Relaxed structures from a DFT study of Mg on Ga's site at the Ga core of the 90° Shockley partial in GaSb (F-43m)

They can include metastable forms and reference structures, such as a clean host or a free molecule. Learned potentials proposed many of the starting structures, and made any amorphous part.

The defect in the dipole's cell (Ga287MgSb288, charge -1), relaxed in r2SCAN:
576
Lattice="21.2393 -21.3152 0.0118 23.7565 21.3152 -0.032 0 0 17.3492" pbc="T T T"
Sb 22.116 -18.208 0.012
Ga 24.593 -17.311 0.01
Sb 24.491 -14.654 0.007
Sb 16.975 -14.637 0.01
Ga 19.487 -13.751 0.013
Ga 26.96 -13.724 0.001
Sb 11.882 -11.093 0.021
Sb 19.448 -11.089 0.01
Sb 26.924 -11.081 -0.001
Ga 21.958 -10.207 0.007
Sb 29.429 -7.567 -0.005
Sb 21.987 -7.547 0.008
Ga 24.495 -6.657 0.003
Ga 31.918 -6.699 0.016
Ga 9.302 -6.618 0.017
Ga 16.987 -6.644 0.002
Sb 9.213 -3.956 0.017
Sb 24.611 -3.995 0.004
Sb 31.965 -4.048 0.015
Ga 4.15 -3.1 0.017
Ga 19.655 -3.105 0.001
Ga 27.121 -3.097 -0.005
Sb 20.007 -0.459 0.004
Ga 1.231 0.45 0.033
Sb 22.849 3.106 -0.002
Sb 38.349 3.065 0.005
Ga 25.372 4.011 -0.003
Ga 40.846 4.019 -0.01
Sb 33.096 6.608 0.023
Sb 18.056 6.673 0.011
Sb 25.494 6.668 -0.002
Ga 28.014 7.55 0.002
Ga 35.627 7.527 -0.006
Ga 20.533 7.558 -0.004
Sb 20.571 10.208 0.002
Sb 28.059 10.213 -0.002
Ga 15.605 11.043 0.026
Ga 23.055 11.107 -0.009
Ga 30.576 11.1 0.012
Sb 23.022 13.764 -0.011
Sb 30.554 13.768 -0.005
Ga 18.052 14.574 -0.016
Ga 25.513 14.658 -0.013
Sb 25.411 17.316 -0.02
Ga 20.403 18.184 -0.017
Sb 3.774 -0.445 0.097
Ga 8.611 0.437 0.069
Ga 33.071 3.914 0.069
Sb 15.583 13.682 0.065
Ga 34.466 -3.262 0.187
Ga 14.944 0.703 0.342
Sb 34.984 -0.682 0.694
Ga 12.647 0.661 1.345
Sb 37.623 -0.655 1.918
Sb 13.231 -3.856 2.002
Sb 11.736 3.077 2.031
Sb 30.631 -11.107 2.143
Ga 13.177 -6.542 2.094
Ga 15.861 -3.033 2.139
Sb 31.103 -0.494 2.122
Ga 26.275 0.462 2.094
Ga 42.514 0.473 2.139
Ga 7.035 4.048 2.117
Ga 9.428 7.578 2.094
Sb 21.656 17.294 2.149
Ga 24.124 18.198 2.147
Sb 18.386 -18.192 2.178
Ga 20.877 -17.294 2.181
Sb 20.755 -14.642 2.176
Sb 28.196 -14.626 2.151
Ga 15.659 -13.793 2.18
Ga 23.249 -13.758 2.173
Sb 15.653 -11.106 2.171
Sb 23.205 -11.102 2.17
Ga 33.129 -10.288 2.157
Ga 10.622 -10.157 2.193
Ga 18.179 -10.208 2.181
Ga 25.696 -10.206 2.171
Sb 33.112 -7.66 2.164
Sb 25.718 -7.554 2.17
Sb 10.637 -7.461 2.18
Sb 18.215 -7.536 2.188
Ga 20.743 -6.657 2.178
Ga 28.212 -6.675 2.161
Sb 5.46 -3.964 2.195
Sb 20.865 -3.994 2.184
Sb 28.304 -4.018 2.163
Ga 38.004 -3.27 2.167
Ga 30.796 -3.152 2.187
Ga 23.391 -3.092 2.168
Ga 7.969 -3.012 2.231
Sb 23.725 -0.442 2.152
Ga 5.091 0.46 2.246
Ga 18.894 0.45 2.203
Sb 4.594 3.102 2.167
Sb 19.13 3.104 2.171
Sb 26.634 3.108 2.152
Ga 36.933 3.862 2.167
Ga 21.625 3.996 2.168
Ga 29.203 3.971 2.16
Mg 14.231 4.124 2.15
Sb 29.292 6.646 2.162
Sb 36.884 6.571 2.156
Sb 21.753 6.654 2.166
Sb 14.351 6.824 2.169
Ga 31.837 7.509 2.205
Ga 16.832 7.583 2.173
Ga 24.249 7.56 2.166
Sb 16.869 10.21 2.188
Sb 24.299 10.22 2.165
Sb 31.867 10.204 2.178
Ga 19.336 11.102 2.17
Ga 26.803 11.117 2.164
Sb 19.296 13.745 2.169
Sb 26.786 13.781 2.16
Ga 21.767 14.643 2.16
Ga 29.294 14.687 2.167
Sb 23.776 20.856 2.158
Ga 35.588 -6.818 2.275
Sb 16.402 -0.42 2.252
Sb 34.286 3.012 2.291
Sb 35.561 -4.186 2.375
Sb 7.683 -0.348 2.408
Ga 33.549 0.446 2.61
Sb 12.699 -0.383 3.885
Ga 12.092 -2.966 4.232
Sb 41.228 -0.463 4.244
Ga 29.87 0.451 4.242
Ga 38.653 0.452 4.201
Ga 10.641 4.088 4.22
Sb 10.669 6.725 4.246
Sb 22.126 -18.203 4.348
Ga 24.603 -17.306 4.349
Sb 16.972 -14.651 4.342
Sb 24.485 -14.657 4.342
Ga 19.485 -13.763 4.343
Ga 26.965 -13.772 4.334
Sb 19.451 -11.103 4.341
Sb 26.911 -11.125 4.334
Ga 29.395 -10.258 4.318
Ga 14.396 -10.156 4.329
Ga 21.96 -10.217 4.339
Sb 21.992 -7.558 4.339
Sb 29.383 -7.624 4.329
Sb 14.413 -7.463 4.303
Ga 31.881 -6.848 4.332
Ga 24.494 -6.658 4.335
Sb 31.881 -4.23 4.33
Sb 24.61 -4.001 4.331
Ga 19.62 -3.083 4.35
Ga 27.113 -3.107 4.327
Sb 3.761 -0.455 4.348
Sb 27.383 -0.452 4.303
Ga 1.253 0.46 4.327
Sb 15.461 3.048 4.339
Sb 22.864 3.107 4.331
Sb 38.318 3.097 4.319
Sb 8.171 3.232 4.345
Ga 25.388 4.007 4.322
Ga 40.842 4.005 4.306
Sb 18.022 6.621 4.332
Sb 25.51 6.672 4.326
Ga 20.505 7.521 4.333
Ga 35.628 7.511 4.335
Ga 13.136 7.631 4.322
Ga 28.032 7.565 4.325
Sb 20.556 10.178 4.332
Sb 28.085 10.238 4.327
Ga 23.039 11.089 4.334
Ga 30.608 11.149 4.336
Sb 23.01 13.748 4.329
Sb 30.622 13.837 4.328
Ga 18.052 14.597 4.347
Ga 25.499 14.642 4.326
Sb 25.387 17.298 4.318
Ga 20.41 18.201 4.313
Sb 11.882 -11.104 4.354
Ga 16.961 -6.605 4.353
Ga 9.39 -6.492 4.357
Sb 39.217 -4.07 4.362
Sb 17.047 -3.935 4.362
Sb 9.42 -3.783 4.359
Ga 4.117 -3.114 4.35
Sb 19.986 -0.437 4.423
Ga 15.188 0.412 4.442
Ga 22.535 0.456 4.36
Sb 30.433 3.067 4.356
Ga 17.914 3.955 4.361
Sb 33.09 6.597 4.405
Sb 13.107 10.248 4.356
Ga 15.616 11.03 4.363
Sb 15.603 13.659 4.408
Ga 34.291 -3.289 4.54
Ga 33.054 3.9 4.466
Ga 8.8 0.672 4.682
Sb 33.802 -0.695 5.065
Ga 11.086 0.657 5.684
Sb 31.151 -0.666 6.261
Sb 37.665 -0.503 6.434
Ga 42.493 0.456 6.419
Sb 11.823 3.145 6.365
Ga 9.437 7.564 6.429
Sb 18.358 -18.205 6.512
Ga 20.857 -17.31 6.515
Sb 20.742 -14.654 6.516
Sb 28.189 -14.612 6.522
Ga 23.239 -13.771 6.513
Ga 15.706 -13.742 6.509
Sb 15.677 -11.072 6.493
Sb 23.193 -11.114 6.511
Sb 30.632 -11.11 6.487
Ga 10.623 -10.164 6.522
Ga 18.2 -10.199 6.507
Ga 25.684 -10.223 6.5
Ga 33.11 -10.235 6.531
Sb 25.699 -7.573 6.505
Sb 33.103 -7.612 6.536
Sb 10.635 -7.47 6.523
Sb 18.234 -7.538 6.502
Ga 20.757 -6.658 6.506
Ga 28.193 -6.713 6.5
Ga 13.173 -6.555 6.496
Sb 28.254 -4.068 6.502
Sb 5.431 -4 6.509
Sb 20.881 -4.001 6.501
Sb 13.223 -3.868 6.486
Ga 30.742 -3.267 6.478
Ga 37.962 -3.168 6.51
Ga 23.407 -3.1 6.502
Ga 7.927 -3.044 6.505
Sb 23.753 -0.452 6.515
Ga 26.259 0.48 6.494
Sb 4.574 3.111 6.517
Sb 19.149 3.087 6.52
Sb 26.616 3.123 6.501
Ga 14.327 3.978 6.475
Ga 21.649 3.984 6.509
Ga 29.165 4.009 6.495
Ga 37.039 3.991 6.525
Ga 7.014 4.068 6.532
Sb 14.323 6.639 6.469
Sb 21.753 6.647 6.5
Sb 29.277 6.673 6.504
Sb 36.951 6.659 6.501
Ga 16.808 7.511 6.502
Ga 24.253 7.546 6.496
Ga 31.814 7.549 6.54
Sb 16.838 10.157 6.529
Sb 24.298 10.206 6.498
Sb 31.858 10.229 6.514
Ga 19.318 11.052 6.5
Ga 26.802 11.098 6.497
Sb 19.296 13.699 6.499
Sb 26.775 13.76 6.492
Ga 21.759 14.64 6.495
Ga 29.28 14.657 6.49
Sb 21.656 17.3 6.487
Ga 24.127 18.206 6.486
Sb 23.801 20.868 6.461
Ga 35.595 -6.803 6.58
Sb 35.567 -4.172 6.649
Ga 15.823 -3.031 6.573
Sb 7.343 -0.429 6.605
Ga 18.683 0.446 6.592
Ga 4.861 0.451 6.556
Sb 34.519 3.064 6.634
Sb 16.092 -0.385 6.772
Ga 35.237 0.491 6.944
Sb 11.077 -0.407 8.197
Ga 30.135 0.455 8.542
Sb 14.449 -7.52 8.641
Ga 11.717 -2.998 8.553
Sb 27.552 -0.456 8.594
Sb 41.385 -0.468 8.624
Ga 38.902 0.437 8.553
Sb 30.473 3.097 8.633
Ga 10.687 4.08 8.552
Sb 10.649 6.709 8.604
Ga 13.137 7.545 8.636
Sb 22.108 -18.21 8.69
Ga 24.582 -17.312 8.691
Sb 24.488 -14.654 8.683
Sb 16.974 -14.638 8.684
Ga 19.486 -13.753 8.686
Ga 26.957 -13.719 8.676
Sb 11.882 -11.094 8.695
Sb 19.448 -11.092 8.682
Sb 26.92 -11.078 8.675
Ga 14.408 -10.195 8.669
Ga 21.957 -10.209 8.679
Ga 29.414 -10.214 8.653
Sb 29.427 -7.566 8.67
Sb 21.988 -7.549 8.681
Ga 16.992 -6.661 8.682
Ga 24.495 -6.657 8.676
Ga 31.914 -6.693 8.696
Ga 9.305 -6.615 8.692
Sb 39.206 -4.104 8.653
Sb 9.216 -3.952 8.692
Sb 17.118 -4.007 8.68
Sb 24.613 -3.996 8.676
Sb 31.963 -4.043 8.692
Ga 4.148 -3.102 8.691
Ga 19.663 -3.113 8.679
Ga 27.122 -3.097 8.668
Sb 20.02 -0.466 8.683
Ga 1.228 0.448 8.708
Ga 8.603 0.431 8.748
Ga 22.529 0.455 8.663
Sb 8.264 3.109 8.656
Sb 22.868 3.102 8.678
Sb 38.347 3.064 8.679
Sb 15.519 3.23 8.691
Ga 33.073 3.914 8.742
Ga 17.998 4.048 8.677
Ga 25.386 4.011 8.675
Ga 40.843 4.018 8.662
Sb 33.096 6.608 8.697
Sb 18.06 6.682 8.676
Sb 25.498 6.669 8.672
Ga 35.627 7.526 8.668
Ga 20.543 7.559 8.67
Ga 28.018 7.551 8.677
Sb 13.121 10.177 8.655
Sb 20.569 10.207 8.675
Sb 28.061 10.214 8.673
Ga 15.606 11.038 8.696
Ga 23.054 11.106 8.666
Ga 30.578 11.102 8.686
Sb 15.581 13.677 8.741
Sb 23.02 13.762 8.664
Sb 30.556 13.771 8.67
Ga 18.051 14.569 8.659
Ga 25.512 14.656 8.662
Sb 25.409 17.314 8.655
Ga 20.401 18.181 8.657
Sb 3.771 -0.447 8.771
Ga 34.465 -3.261 8.863
Ga 14.958 0.668 9.026
Sb 34.984 -0.681 9.369
Ga 12.665 0.661 10.014
Sb 37.623 -0.656 10.593
Sb 13.234 -3.86 10.677
Sb 11.875 3.152 10.697
Sb 28.191 -14.624 10.826
Ga 23.246 -13.757 10.847
Sb 15.654 -11.11 10.846
Sb 23.202 -11.102 10.845
Sb 30.627 -11.104 10.818
Ga 33.127 -10.292 10.832
Ga 25.691 -10.203 10.846
Sb 33.112 -7.663 10.838
Sb 25.715 -7.552 10.844
Ga 28.209 -6.674 10.836
Ga 13.179 -6.547 10.769
Sb 28.302 -4.016 10.837
Ga 38.003 -3.272 10.842
Ga 15.867 -3.052 10.818
Ga 23.397 -3.097 10.843
Sb 31.101 -0.489 10.797
Sb 23.734 -0.447 10.828
Ga 26.283 0.461 10.769
Ga 42.51 0.471 10.813
Sb 4.591 3.1 10.842
Sb 19.153 3.1 10.849
Sb 26.648 3.107 10.826
Ga 36.932 3.861 10.841
Ga 21.648 3.998 10.844
Ga 29.213 3.971 10.834
Ga 7.03 4.051 10.793
Ga 14.287 4.144 10.804
Sb 29.295 6.646 10.836
Sb 36.884 6.57 10.83
Sb 21.759 6.654 10.841
Sb 14.345 6.755 10.841
Ga 9.422 7.583 10.77
Ga 16.842 7.551 10.848
Ga 24.256 7.561 10.841
Sb 24.3 10.221 10.839
Ga 19.324 11.081 10.844
Ga 26.804 11.117 10.839
Sb 19.287 13.729 10.843
Sb 26.786 13.78 10.835
Ga 21.76 14.633 10.834
Ga 29.294 14.685 10.841
Sb 21.651 17.286 10.824
Ga 24.119 18.192 10.821
Sb 23.771 20.851 10.831
Sb 18.378 -18.194 10.852
Ga 20.866 -17.295 10.855
Sb 20.752 -14.643 10.851
Ga 15.658 -13.797 10.854
Ga 10.624 -10.158 10.868
Ga 18.182 -10.218 10.856
Sb 10.637 -7.462 10.854
Sb 18.221 -7.55 10.865
Ga 35.587 -6.82 10.95
Ga 20.746 -6.664 10.854
Sb 5.457 -3.966 10.869
Sb 20.873 -4.001 10.861
Ga 30.793 -3.146 10.862
Ga 7.966 -3.018 10.904
Sb 16.418 -0.438 10.929
Ga 18.909 0.444 10.88
Ga 5.084 0.457 10.922
Ga 31.839 7.51 10.88
Sb 16.849 10.186 10.862
Sb 31.868 10.205 10.853
Sb 35.56 -4.187 11.049
Sb 34.286 3.013 10.966
Sb 7.675 -0.355 11.086
Ga 33.549 0.447 11.285
Sb 12.674 -0.381 12.544
Ga 12.087 -2.973 12.901
Sb 41.226 -0.466 12.919
Ga 29.871 0.453 12.919
Ga 38.652 0.452 12.876
Sb 15.437 3.093 12.926
Ga 10.673 4.1 12.902
Sb 10.657 6.731 12.926
Sb 22.116 -18.206 13.019
Ga 24.589 -17.307 13.017
Sb 16.97 -14.653 13.018
Sb 24.481 -14.657 13.015
Ga 19.484 -13.766 13.019
Ga 26.961 -13.768 13.009
Sb 11.883 -11.105 13.029
Sb 19.451 -11.106 13.019
Sb 26.907 -11.122 13.008
Ga 29.39 -10.257 12.994
Ga 14.396 -10.159 13.003
Ga 21.959 -10.219 13.016
Sb 21.993 -7.56 13.016
Sb 29.381 -7.623 13.003
Sb 14.415 -7.468 12.977
Ga 31.878 -6.842 13.001
Ga 24.494 -6.659 13.012
Ga 16.965 -6.617 13.026
Ga 9.39 -6.494 13.032
Sb 31.879 -4.226 13.001
Sb 39.216 -4.074 13.036
Sb 24.612 -4.003 13.009
Sb 17.056 -3.949 13.034
Sb 9.417 -3.785 13.033
Ga 4.114 -3.117 13.024
Ga 19.626 -3.088 13.023
Ga 27.114 -3.107 13.004
Sb 3.755 -0.458 13.023
Sb 27.385 -0.452 12.98
Ga 1.247 0.458 13
Ga 22.542 0.452 13.034
Sb 22.885 3.103 13.001
Sb 30.435 3.068 13.034
Sb 38.315 3.096 12.995
Sb 8.2 3.228 12.996
Ga 17.923 3.977 13.011
Ga 25.403 4.007 12.994
Ga 40.839 4.004 12.983
Sb 18.03 6.633 13.018
Sb 25.514 6.672 13.002
Ga 20.517 7.526 13.009
Ga 35.628 7.511 13.01
Ga 13.132 7.595 13.017
Ga 28.035 7.565 13
Sb 13.114 10.22 13.014
Sb 20.555 10.18 13.008
Sb 28.086 10.238 13.001
Ga 15.617 11.024 13.042
Ga 23.039 11.09 13.008
Ga 30.609 11.148 13.011
Sb 23.008 13.747 13.004
Sb 30.621 13.836 13.002
Ga 18.051 14.592 13.022
Ga 25.497 14.641 13
Sb 25.385 17.297 12.992
Ga 20.408 18.198 12.988
Sb 19.993 -0.442 13.101
Ga 15.161 0.423 13.077
Ga 33.056 3.901 13.142
Sb 33.09 6.597 13.081
Sb 15.601 13.653 13.081
Ga 34.291 -3.288 13.214
Ga 8.793 0.661 13.36
Sb 33.803 -0.694 13.74
Ga 11.076 0.652 14.364
Sb 31.152 -0.666 14.937
Sb 11.821 3.137 15.05
Sb 37.665 -0.503 15.109
Ga 42.493 0.456 15.093
Ga 14.322 3.981 15.111
Ga 9.437 7.563 15.123
Sb 23.801 20.868 15.137
Sb 18.358 -18.205 15.187
Ga 20.856 -17.31 15.191
Sb 20.742 -14.654 15.192
Sb 28.189 -14.614 15.191
Ga 23.239 -13.771 15.189
Ga 15.706 -13.742 15.185
Sb 15.677 -11.072 15.169
Sb 23.193 -11.114 15.188
Sb 30.632 -11.11 15.159
Ga 10.623 -10.164 15.197
Ga 18.2 -10.198 15.184
Ga 25.684 -10.223 15.177
Ga 33.111 -10.236 15.186
Sb 25.7 -7.573 15.182
Sb 33.104 -7.613 15.197
Sb 10.635 -7.47 15.198
Sb 18.234 -7.538 15.18
Ga 20.758 -6.658 15.182
Ga 28.193 -6.713 15.176
Ga 13.173 -6.555 15.166
Sb 28.255 -4.068 15.179
Sb 5.43 -4.001 15.183
Sb 20.881 -4.001 15.179
Sb 13.225 -3.868 15.153
Ga 30.743 -3.267 15.153
Ga 37.962 -3.168 15.184
Ga 23.406 -3.1 15.178
Ga 7.926 -3.046 15.18
Ga 15.821 -3.008 15.219
Sb 23.753 -0.452 15.193
Ga 4.857 0.451 15.227
Ga 26.258 0.48 15.17
Sb 4.572 3.111 15.173
Sb 19.152 3.087 15.169
Sb 26.617 3.123 15.18
Ga 21.65 3.985 15.159
Ga 29.165 4.009 15.172
Ga 37.039 3.991 15.202
Ga 7.012 4.066 15.178
Sb 14.322 6.641 15.164
Sb 21.754 6.647 15.177
Sb 29.277 6.673 15.18
Sb 36.951 6.66 15.177
Ga 16.807 7.511 15.191
Ga 24.254 7.546 15.17
Ga 31.814 7.549 15.216
Sb 16.838 10.157 15.208
Sb 24.298 10.207 15.172
Sb 31.858 10.229 15.19
Ga 19.318 11.052 15.178
Ga 26.802 11.098 15.171
Sb 19.296 13.7 15.174
Sb 26.774 13.76 15.166
Ga 21.759 14.64 15.171
Ga 29.279 14.656 15.165
Sb 21.656 17.3 15.162
Ga 24.127 18.206 15.161
Ga 35.595 -6.803 15.253
Sb 35.567 -4.172 15.322
Sb 7.337 -0.432 15.284
Ga 18.67 0.45 15.257
Sb 34.519 3.065 15.311
Sb 16.07 -0.357 15.424
Ga 35.238 0.492 15.62
Sb 11.078 -0.424 16.863
Ga 11.714 -3.009 17.218
Ga 38.903 0.438 17.228
Ga 30.135 0.453 17.219
Ga 10.659 4.063 17.238
Ga 14.408 -10.191 17.343
Ga 29.418 -10.215 17.329
Sb 14.448 -7.515 17.315
Sb 39.208 -4.1 17.328
Sb 17.105 -3.985 17.343
Sb 27.55 -0.455 17.271
Sb 41.386 -0.466 17.3
Ga 22.518 0.459 17.334
Sb 8.236 3.11 17.303
Sb 30.471 3.096 17.311
Sb 15.534 3.231 17.284
Ga 17.991 4.031 17.321
Sb 10.662 6.699 17.283
Ga 13.141 7.579 17.333
Sb 13.115 10.201 17.315
